- polar orthorhombic (Pca21) ZrO₂ with Sc on 3.12% of the cation sites and H on 1.56% of the anion sites, fully relaxed at zero stress, one Zr₃₁ScO₆₃H special quasirandom structure, uniform switching path that exchanges the polar and spacer layers: r²SCAN (remark: not checked against measurements) energy difference between the reversed and initial states at fixed dopant positions 9.6 meV per formula unit, ½ΔP on switching, c-axis component 50.9 μC/cm²
- aqueous-phase HF attack that cleaves the Y–O bond of the Y-silicate model cluster Y(OH)₂(H₂O)-OSi(OH)₃, explicit solvation by 3 further H2O, 1 mol dm⁻³ etchant, mechanism in which the metal first coordinates the new ligand: LC-ωPBE-D3(BJ)/SMD//B3LYP-D4 (remark: this method missed its lab check; includes the metal's uptake of water; the metal may hold too few waters; forms with a further bridge, which can be much lower, were left out) ΔG‡(TS1) vs. separated reactants (Y–F formation, 25 °C) -56.4 kJ mol⁻¹, ΔG(INT) relative to isolated reactants (bond unbroken, new metal-bound group other than H₂O, T = 25 °C) -91.2 kJ mol⁻¹, relative free energy of TS2 at 25 °C (Y-O cleavage, separated reactants taken as zero) -58.9 kJ mol⁻¹
- bare α-Al2O3(0001), ordered monolayer of the carboxylic acid C8H8O2 (R-COOH → RCOO* + H*, R = benzyl, H* on a surface anion), 2.56 molecules per nm², 1 per cell: optB88-vdW on rev-vdW-DF2 geometries (remark: this kind of calculation missed its lab check; such changes were mostly too negative) ΔWF upon coating (vacuum-level offset, band bending not included) -1.44 eV
- gas-phase reaction WOF₄ + PH₃ → WO(PH₂)F₃ + HF: transition-state theory with Eckart tunneling on ωB97M-V//ωB97X-D3(BJ) (remark: this method missed its lab check on rates) high-pressure-limit log₁₀(reaction efficiency per collision) at 100 °C -20.6, high-pressure-limit log₁₀(reaction efficiency per collision) at 200 °C -17.1, high-pressure-limit log₁₀(reaction efficiency per collision) at 300 °C -14.8, high-pressure-limit log₁₀(reaction efficiency per collision) at 400 °C -13.2